Computed values

harmonic transition-state theory on rev-vdW-DF2 run on CH3OH* → CH3O* + H* on Ru(0001) precovered with 5.9 Cl/nm², 1.02 nm² cell (remark: this method missed its lab check on clean surfaces' barriers; any barrier to entering the layer is left out) finished: log10 of the reaction probability per collision from the gas (300 °C, if the layer doesn't block it) = -2.8